Simulation summary

compound	system	method	remark	result
non-crystalline Si3N4 with 4.3 surface NH2 and 4.3 surface NH per square nanometer	reaction [C11H19O2]* + Ru(tmm)(CO)3 → [C11H19O2]Ru(tmm)(CO)2* + CO (Ru(tmm)(CO)3 = tricarbonyl(trimethylenemethane)ruthenium) at a full inhibitor layer of 2,2,6,6-tetramethyl-3,5-heptanedione (enol) (bound by Hthd + NH2* → C11H19O2* + NH3; 1.7 per nm²), less one molecule per cell,, 1.16 nm² cell	ωB97M-V//r2SCAN+rVV10	not checked against measurements; an unconfirmed saddle; its edge-sharing tetrahedra may be unusually reactive; one patch of a glass that a learned potential made; the reference layer relaxed to a lower form; the slab has a lower form	transition-state energy (relative to the separated reactants) 1.30 eV; activation barrier (from the adsorbed state) 2.19 eV
In adsorbed on free-standing monolayer 1T-PtSe2	-	r2SCAN+rVV10 + spin-orbit coupling	such values missed their lab check	transition level above valence band (+1/0) 0.89 eV; transition level below conduction band (+1/0) 0.51 eV; transition level relative to the vacuum level (+1/0) -4.87 eV; transition level above valence band (0/-1) 1.65 eV; transition level below conduction band (0/-1) -0.25 eV; transition level relative to the vacuum level (0/-1) -4.11 eV